First-principles data

Formula & Space group & Case & Method & Remark & Result \\
\hline
IrWO5 & Amm2 & (010) surface, 7.8 Å film & GGA-PBEsol & - & DOS near E$_F$ (about ±0.2 eV) 0.350 states/eV per atom \\
ZrNbBSi & R3m & (11-20) surface, 5.1 Å film & RPBE & - & DOS near E$_F$ (about ±0.2 eV) 0.674 states/eV per atom \\
AgRu & P-6m2 & (11-20) surface, 8.1 Å film & GGA-PBEsol & - & DOS near E$_F$ (about ±0.2 eV) 1.029 states/eV per atom \\
platinum nickel silicide (PtNiSi$_2$) & Pmc2$_1$, No. 26 & (010) facet, 5.9 Å thick & GGA-PBE & - & DOS near E$_F$ (about ±0.2 eV) 0.614 states/eV per atom \\
nickel (Ni) & - & thin (0001)-oriented layer, ~8 Å thick, outermost Ni replaced by Cu & WC & - & DOS near E$_F$ (about ±0.2 eV) 1.127 states/eV per atom; spin polarisation near the Fermi level -66.20 %; maximum site-projected spin moment 0.527 μB \\
TiAu2 & I4/mmm & (110) surface, 9.7 Å film & GGA-PBEsol & - & DOS near E$_F$ (about ±0.2 eV) 0.746 states/eV per atom; maximum site-projected spin moment 0.001 μB \\
MoSiC2 & R3m & (11-20) surface, 7.8 Å film & GGA-PBE & - & DOS near E$_F$ (about ±0.2 eV) 0.471 states/eV per atom \\
ZrB2 & - & (11-20) film, about 9 Å thick & GGA-PBE & - & DOS near E$_F$ (about ±0.2 eV) 0.425 states/eV per atom \\
Ni3Sn3Bi & Cm & (010) surface, 10.2 Å film & r²SCAN+rVV10 & - & DOS near E$_F$ (about ±0.2 eV) 0.554 states/eV per atom \\
Fe2P-type Pt$_2$Ge & P$\bar{6}$2m, No. 189 & (10$\bar{1}$0) facet, 11.8 Å thick & r²SCAN & - & DOS near E$_F$ (about ±0.2 eV) 0.299 states/eV per atom \\
gold (Au) & Im$\bar{3}$m, No. 229 & (001) facet, 14.9 Å thick & r²SCAN & - & DOS near E$_F$ (about ±0.2 eV) 0.268 states/eV per atom \\
intermetallic Fe$_3$Ni$_2$ & R$\bar{3}$m, No. 166 & (0001) facet, 8.2 Å thick & GGA-PBE & - & DOS near E$_F$ (about ±0.2 eV) 1.388 states/eV per atom; spin polarisation near the Fermi level -67.46 %; maximum site-projected spin moment 3.030 μB \\
intermetallic La$_3$Y & P6$_3$/mmc, No. 194 & - & optB86b-vdW & - & DOS near E$_F$ (about ±0.2 eV) 1.825 states/eV per atom \\
InBi & - & (100) film, about 10 Å thick, with Sb for the outermost Bi & RPBE & - & DOS near E$_F$ (about ±0.2 eV) 0.341 states/eV per atom \\
intermetallic Cu$_3$Ni & Pm$\bar{3}$m, No. 221 & (111) facet, 4.1 Å thick & GGA-PBE & - & DOS near E$_F$ (about ±0.2 eV) 0.648 states/eV per atom \\
NaMnSb & P4/nmm & (100) surface, 4.3 Å film & GGA-PBEsol & not the ground state & DOS near E$_F$ (about ±0.2 eV) 0.637 states/eV per atom; spin polarisation near the Fermi level 12.55 %; maximum site-projected spin moment 3.462 μB \\
intermetallic W$_2$CoNi & Pmmm, No. 47 & - & GGA-PBEsol & - & DOS near E$_F$ (about ±0.2 eV) 0.683 states/eV per atom; average Fermi velocity 3.887 10⁵ m/s \\
cobalt nickel silicide (CoNiSi$_2$) & P4/mmm, No. 123 & - & GGA-PBE & - & DOS near E$_F$ (about ±0.2 eV) 0.528 states/eV per atom; average Fermi velocity 4.097 10⁵ m/s \\
cupric selenide (CuSe) & Pmmn, No. 59 & - & PBE+D3 & - & DOS near E$_F$ (about ±0.2 eV) 0.476 states/eV per atom; average Fermi velocity 5.213 10⁵ m/s \\
PdNiSi2 & Pmc21 & - & GGA-PBEsol & - & DOS near E$_F$ (about ±0.2 eV) 0.278 states/eV per atom \\
intermetallic SrLaBi & I4/mmm, No. 139 & - & GGA-PBE & - & DOS near E$_F$ (about ±0.2 eV) 0.977 states/eV per atom \\
tantalum vanadium silicide (Ta$_2$VSi$_6$) & C222, No. 21 & (001) facet, 6.5 Å thick & GGA-PBEsol & - & DOS near E$_F$ (about ±0.2 eV) 0.877 states/eV per atom \\
yttrium indium nitride (YInN$_2$) & P4/mmm, No. 123 & (110) facet, 4.8 Å thick & GGA-PBE & doubtful & DOS near E$_F$ (about ±0.2 eV) 0.107 states/eV per atom \\
intermetallic Cu$_2$Al$_3$ & P$\bar{3}$m1, No. 164 & - & PBEsol+D3(BJ) & - & DOS near E$_F$ (about ±0.2 eV) 0.286 states/eV per atom \\
Ti$_2$HfCN$_2$ & Imm2, No. 44 & (010) facet, 8.7 Å thick & optB86b-vdW & - & DOS near E$_F$ (about ±0.2 eV) 0.290 states/eV per atom \\
intermetallic AuAg$_3$ & - & thin (111)-oriented layer, ~10 Å thick, outermost Ag replaced by Cd & GGA-PBE & doubtful & DOS near E$_F$ (about ±0.2 eV) 0.234 states/eV per atom \\
ZrNi4As2 & P42/mnm & (001) surface, 7.4 Å film & GGA-PBEsol & - & DOS near E$_F$ (about ±0.2 eV) 0.790 states/eV per atom \\
platinum dialuminide (PtAl$_2$) & I4/mcm, No. 140 & (100) facet, 15.2 Å thick & GGA-PBE & - & DOS near E$_F$ (about ±0.2 eV) 0.424 states/eV per atom \\
Al$_5$N$_3$As$_2$ & I$\bar{4}$m2, No. 119 & - & GGA-PBE & doubtful & DOS near E$_F$ (about ±0.2 eV) 0.047 states/eV per atom \\
fcc indium metal & - & (111) facet, 10.7 Å thick & LDA & - & DOS near E$_F$ (about ±0.2 eV) 0.393 states/eV per atom \\
fcc La & Fm-3m & (001) surface, 7.7 Å film & WC+SOC & - & DOS near E$_F$ (about ±0.2 eV) 1.453 states/eV per atom \\
niobium(IV) sulfide (NbS$_2$) & P4$_2$/mnm, No. 136 & (001) facet, 8.2 Å thick & vdW-DF-C09 & - & DOS near E$_F$ (about ±0.2 eV) 0.547 states/eV per atom \\